compound	symmetry	system	functional	remark	result
CaF2	Fm-3m	O on F's site next to interstitial H, in its lowest form at each charge	DD-r²SCAN	the supercell may bias an open shell's anisotropy; not checked against measurements	lowest principal value of the force dipole tensor at defect charge q = +1, Fermi level at the top of the valence band (positive when it dilates the crystal) 1.3 eV; middle of the three eigenvalues of the elastic dipole P, charge state q = +1, Fermi level pinned at the VBM, P > 0 for expansion 3.4 eV; P$_{max}$(q = +1, E$_F$ = E$_{VBM}$), largest eigenvalue of the elastic dipole tensor (positive = expansion) 8.4 eV
amorphous Ga-Zn mixed oxide with a molar Ga-to-Zn ratio of 1:2	-	Zn atom (neighbours O at 1.95, 2.02, 2.03 and 2.06 Å; nearest metal Zn at 3.02 Å; 4.21 Å from the defect) at an O vacancy (charge +1; the missing O was bonded to 1 Ga and 2 Zn; nearest metals Ga at 1.8 Å, Zn at 2.1 Å, Zn at 2.3 Å, Zn at 3.2 Å and Ga at 3.4 Å)	LAK on r²SCAN geometries	a learned potential made the glass; it may ionize in a larger cell; this form is never the stable one in HSE06	s-channel spin population in the atom's projector augmented-wave sphere 0.008 electrons; n$_p$↑ − n$_p$↓ within the atomic PAW sphere 0.003 electrons; spin-up minus spin-down d occupation in the atom's PAW sphere 0.001 electrons
missing O atom with S added, near the boundary of amorphous SiO$_2$ on amorphous InGaZnO$_4$	-	depth in a-InGaZnO$_4$ = 0.8 Å, relative to interface 1	r²SCAN	one site in one model; not checked against measurements	E$_b$(S) at constant q = +1 (vs. free S atom, E$_b$ > 0 means bound) 3.93 eV; E$_b$(S) at constant q = 0 (vs. free S atom, E$_b$ > 0 means bound) 5.15 eV
(2×1)-reconstructed silicon (100) surface with one hydrogen atom bonded to each dimer atom	-	one impact of a neutral 25 eV Ar atom, incident along the normal, on a line that passes 0.35 Å from H 1.4 Å above the top and 0.28 Å from Si at the top, slab at 0 K, at the moment of the greatest force on the projectile	RPBE on r²SCAN geometries	not checked against measurements; one trajectory, not a mean	system potential energy measured from that of the unperturbed target and the free projectile 11.08 eV
butane adsorbed on α-cristobalite SiO2(101) with 4.9 single silanols per nm²	-	undissociated, 0.61 molecules/nm²	HSE06-D3//r²SCAN+rVV10	the same calculation in r2SCAN+rVV10 missed its lab check	electronic adsorption energy ΔE$_{ads}$, exothermic negative -0.39 eV
elementary step CNC(CH3)NCHO* + O* → CNC(CH3)NCO* + OH* on Ir(111)	-	-	RPBE//rev-vdW-DF2	-	activation energy relative to the separately adsorbed reactants 2.11 eV
h-BN	-	Al$_\text{i}$	HSE06	-	d$_{NN}$(Al–N) at q = +3 2.08 Å; d$_{NN}$(Al–N) at q = +1 2.53 Å; d$_{NN}$(Al–N) at q = 0 2.14 Å; d$_{NN}$(Al–B) at q = -1 2.01 Å
otherwise H-covered GaN(0001), with one Si atom in the nearest like top site that isn't bonded to the site	-	reaction NH2* + H* → NH3(g) (recombinative desorption) at two neighbouring top atoms (Ga-NH2 and Ga-H), H on three top atoms in four, 1.05 nm² cell	transition-state theory on rev-vdW-DF2//r²SCAN+rVV10	r2SCAN+rVV10 missed its lab check on barriers; a higher saddle may lie on the way; the products lie above the transition state; the surface rearranged as it relaxed	decadic logarithm of the kinetic constant for passing over the barrier, k in s⁻¹, at 700 °C 5.9; decadic logarithm of the kinetic constant for passing over the barrier, k in s⁻¹, at 900 °C 7.3; decadic logarithm of the kinetic constant for passing over the barrier, k in s⁻¹, at 1100 °C 8.3
interstitial C near the interface of SiO$_2$ on the polar faces of 4H-SiC	-	depth 2.2 Å in a-SiO$_2$ from interface 2 with the C face (000-1) of 4H-SiC, bonding 2O+1Si (charge +2) and 1O+2Si (charge -2)	HSE06	one site in one model; this method missed its lab check	one third of the trace of the 17O hyperfine tensor A, atom with the most spin, charge state +1 -29.0 MHz
gaseous ZnEtF	-	name: ethylfluorozinc	r²SCAN-D4//ωB97X-D3(BJ)	not checked against measurements; the ion is at best metastable; a dipole-bound anion wouldn't show in this basis	adiabatic electron affinity 0.07 eV
reaction Ti(CH3CH(CH3)O)N* → Ti(CH3CH(CH3)O)* + N* on N/Ti-terminated TiN(100)	-	-	r²SCAN+rVV10//rev-vdW-DF2	this method puts whole depositions too far uphill	energy of reaction with all species adsorbed separately 3.03 eV
the gas-phase dissociative ionization e⁻ + SiHMe(OEt) → SiHMe + OEt⁺ (rearranged) + 2 e⁻	-	-	ωB97M-V//ωB97X-D3(BJ)	not checked against measurements	thermodynamic threshold energy at 0 K 9.86 eV
Si + Ar system (two neutral atoms in free space)	-	lowest state found, E(AB) − E(A) − E(B)	scalar-relativistic MP2	not checked against measurements	pair potential V(r) at r = 0.45 Å 865.4 eV; pair potential V(r) at r = 0.5 Å 641.9 eV; pair potential V(r) at r = 0.6 Å 379.6 eV; pair potential V(r) at r = 0.7 Å 243.9 eV; pair potential V(r) at r = 0.8 Å 167.1 eV; pair potential V(r) at r = 0.9 Å 117.0 eV
gas-phase fragmentation of FeH⁺ to H⁺ and neutral Fe	-	-	ωB97M-V//ωB97X-D3(BJ)	not checked against measurements	E$_{diss}$ at 0 K 7.89 eV
fluorine-terminated m-HfO$_2$(-111) with a F surface density of 18.3 nm⁻²	-	reaction Hf* + F* + HBr(g) → HfBr* + HF(g) at a top Hf atom (originally bonded to already come out onto the surface, 6.3 Å from its site, and has 6 F), restructured surface, 1.31 nm² supercell	RPBE//r²SCAN+rVV10	not checked against measurements; the surface has many rebuilt forms, and lower ones may exist; the surface is metastable, as it has a lower form	ligand-uptake reaction energy -0.04 eV
anion dissociation (CuF(NH$_2$)⁻ → Cu(NH$_2$)⁻ + F, gas phase)	-	-	ωB97M-V//ωB97X-D3(BJ)	not checked against measurements; the double hybrid and the other functionals disagree	E$_{diss}$ at 0 K 5.97 eV
S + Os system (two neutral atoms in free space)	-	lowest state found, E(AB) − E(A) − E(B)	scalar-relativistic CCSD(T)	not checked against measurements; lacks spin-orbit coupling, which matters here	pair potential V(r) at r = 1 Å 124.9 eV; pair potential V(r) at r = 1.1 Å 76.78 eV; pair potential V(r) at r = 1.2 Å 45.97 eV; pair potential V(r) at r = 1.3 Å 26.62 eV; pair potential V(r) at r = 1.4 Å 14.33 eV; pair potential V(r) at r = 1.5 Å 6.549 eV
clean (110)-oriented InP surface	-	C atom (bonded to 3 H and C) of intact adsorbed acetic acid, coverage 0.68 × 10¹⁴ cm⁻²	r²SCAN ΔSCF on r²SCAN+rVV10 geometries	its lab check passed, but had no case like this	binding energy E$_b$ of the carbon 1s level with respect to the vacuum level of the surface without adsorbates (calibrated to one measured line) 290.79 eV
antipolar orthorhombic (Pbca) ZrO2 with La on 3.12% of the cation sites and F on 1.56% of the anion sites	-	stress-free, one quasi-random Zr31LaO63F cell	r²SCAN	not checked against measurements	total energy difference with respect to the polar Pca2_1 polymorph -9.1 meV per formula unit
amorphous Ga-Zn mixed oxide with a molar Ga-to-Zn ratio of 1:1	-	O atom (bonded to 1 Ga and 2 Zn; 3.03 Å from the defect) at an O vacancy (charge +2; the missing O was bonded to 2 Ga and 2 Zn; nearest metals Ga at 2.5 Å, Zn at 2.6 Å, Zn at 3.0 Å, Ga at 3.1 Å and Zn at 3.1 Å)	LAK on r²SCAN geometries	such values missed their lab check; a learned potential made the glass	¹⁷O NMR quadrupolar coupling parameter C_Q 4.97 MHz
amorphous Si$_{46}$N$_{32}$C$_{26}$H$_{28}$ (SiCN:H, [H] = 21 at.%)	-	reaction Si-N + NH3 → Si-NH2 + H-N of one molecule with one Si-N bond, one representative 1.81 Å bond, attacked Si coordinated by 3 N and 1 C, leaving N by 3 Si at 113° and 121° to that bond	r²SCAN on r²SCAN+rVV10 geometries	not checked against measurements; the glass is a bond-switching model; this glass's gap and easiest reactions may be those of defects	E(pre-reaction complex) − E(empty glass) − E(free molecule) 0.50 eV
low-density amorphous InGaZnO$_4$ (4.75 g/cm³)	-	Ga atom (bonded to 4 O; 3.57 Å from the defect) at interstitial H (charge -1; as H on metal; nearest metals Ga at 1.6 Å, In at 2.6 Å, Zn at 2.7 Å, In at 3.4 Å and Ga at 3.6 Å)	HSE06 on r²SCAN geometries	such values missed their lab check; a learned potential made the glass; usually not the lowest form at this charge; the sign means little, as η is near 1	⁷¹Ga quadrupolar coupling constant C_Q -13.6 MHz
amorphous HfSiO4	-	one N2 molecule	rev-vdW-DF2 on r²SCAN+rVV10 geometries	not checked against measurements; a learned potential made the glass; in some cells what the saddle joins is unconfirmed, or the top is approximate, as no saddle converged	median permeation barrier over 5 cells (highest point on the lowest-barrier path through the glass, relative to the free gas) 1.90 eV; median migration energy E$_m$ of 5 model cells (deepest site to the peak of the lowest-barrier path across the glass) 1.82 eV
gas-phase protolysis Ru(C2H5)Cp(CO)2 + N2H4 → Ru(NH2NH)Cp(CO)2 + C2H6	-	-	transition-state theory with Eckart tunneling on ωB97M-V//ωB97X-D3(BJ)	this method missed its lab check on rates	log10 of the ratio of reaction rate to collision rate at 100 °C in the high-pressure limit -36.4; log10 of the ratio of reaction rate to collision rate at 200 °C in the high-pressure limit -30.1; log10 of the ratio of reaction rate to collision rate at 300 °C in the high-pressure limit -25.9; log10 of the ratio of reaction rate to collision rate at 400 °C in the high-pressure limit -22.8
C at the coincidence interface of Mo(110) with Ti-terminated TiN(111)	-	one solute atom per 0.98 nm², matched at 14:13 surface cells, rotated by 0.8°, TiN strained by 0.2% and -2.7%	r²SCAN	not checked against measurements; an idealized interface, with no sites tried inside the TiN	interstitial-solute segregation energy to the TiN fracture surface from bulk molybdenum (negative for favorable segregation) -1.49 eV
O-covered diamond(100) at 1.0 O atoms/nm², starting from the clean (2×1) symmetric-dimer surface	-	removal of one surface atom as C(g), 1.01 nm² surface cell	HSE06//r²SCAN+rVV10	not checked against measurements; an upper bound; r2SCAN+rVV10's magnetism here may be an artefact	lowest removal energy found among the sites, with any ligands supplied by the surface 7.55 eV
the aqueous equilibrium [WO2(H2PO4)(OH)(H2O)2] + H3PO4 ⇌ [WO(H2PO4)2(OH)2(H2O)] + H2O	-	ligand, in any protonation state: phosphate	PBE0-D3(BJ)/SMD//B3LYP-D4 with no outer waters	not checked against measurements, and ωB97M-V/SMD's mean absolute error on binding constants is 8.1 log units	log10 equilibrium constant (25 °C) 4.1
gas-phase reaction Mo(cyclo[CH2CHCHCHCHCHCH])(CO)2 + SiF(OH)(OSiH3)2 → MoH(cyclo[CH2CHCHCHCHCHCH])(OSiF(OSiH3)2)(CO)2	-	second reactant: a molecular model of a silanol beside a fluoride; surface modeled: silica	transition-state theory with Eckart tunneling on PBE0-D3(BJ)//ωB97X-D3(BJ)	not checked against measurements; overstated, as the saddle lies below the reactants	log10 k$_{HPL}$ at 100 °C (k in cm³/molecule/s) -15.3; log10 k$_{HPL}$ at 200 °C (k in cm³/molecule/s) -15.8; log10 k$_{HPL}$ at 300 °C (k in cm³/molecule/s) -16.1; log10 k$_{HPL}$ at 400 °C (k in cm³/molecule/s) -16.3
reaction CH$_3$CHNC(CH$_3$)NC(CH$_2$)CH$_3$(a) → CH$_3$C(CH$_2$)NC(CH$_3$)NCCH$_3$(a) + H(a) on δ-Ni$_2$Si(100), Ni termination, b < a < c axis convention	-	-	harmonic transition-state theory on RPBE//rev-vdW-DF2	-	log10 k$_f$(200 °C) in s⁻¹ 4.9; log10 k$_f$(300 °C) in s⁻¹ 6.5; log10 k$_f$(400 °C) in s⁻¹ 7.6; log₁₀(k_−1/s⁻¹), reverse step, per site with θ = 1 for each reacting adsorbate, T = 300 °C 7.5; log10 of the reactive uptake coefficient per gas-surface collision at T = 300 °C -6.6
gas-phase dissociative ionization e⁻ + AlBr3(NCMe) → AlBr3⁺ + MeCN + 2 e⁻	-	NCMe: acetonitrile	r²SCAN-D4//ωB97X-D3(BJ)	not checked against measurements	thermodynamic threshold energy at 0 K 11.46 eV
Li + Ti system (two neutral atoms in free space)	-	lowest state found, impact parameter b = 0, vs. E$_{cm}$	scalar-relativistic ωB97M-V	not checked against measurements	distance of closest approach at 1 eV 1.798 Å; distance of closest approach at 3 eV 1.488 Å; distance of closest approach at 10 eV 1.147 Å; distance of closest approach at 30 eV 0.898 Å; distance of closest approach at 100 eV 0.628 Å; distance of closest approach at 300 eV 0.4181 Å
P21/c monoclinic phase of ZrO$_2$ with Al dopants on 6.25% of cation sites and W co-dopants on 3.12%	-	zero stress, one Zr$_{29}$Al$_2$WO$_{64}$ special quasirandom structure (SQS)	r²SCAN+rVV10	not checked against measurements	smallest of the three pseudocubic lattice parameters 5.112 Å; intermediate-length cell edge in the pseudocubic setting 5.160 Å; longest edge of the pseudocubic cell 5.326 Å